K₂MnCrN₄ [C2]
functional: DFT (r2SCAN)
formation energy: -0.45 eV per atom

Ag₃ThI₈ [R3̄m]
functional: r²SCAN+rVV10
formation energy: -0.69 eV per atom

MgCu4ZnAl2 [P4/mmm]
functional: DFT (r2SCAN)
formation energy: -0.17 eV per atom

Ag₆Ge₂O₇ [P2₁]
functional: DFT (r2SCAN)
formation energy: -0.81 eV per atom